{"compound": "C-type Y₂O₃", "system": "pair made of fluorine at the oxygen position and a vacant oxygen site, charge 0, spin 1/2, about C1 symmetry, nucleus: Y with 6 O at 2.26 to 2.34 Å, 3.75 Å from the atom with the most spin", "method": "DD-PBE0 on HSE06 geometries", "remark": "hardly checked against measurements for such a metal; the orbital term is left out, and may be large; the isotropic part lacks core polarization", "isotropic part of the ⁸⁹Y hyperfine tensor [MHz]": -12.6, "⁸⁹Y dipolar hyperfine coupling constant T (A∥ = A_iso + 2T) [MHz]": -0.94}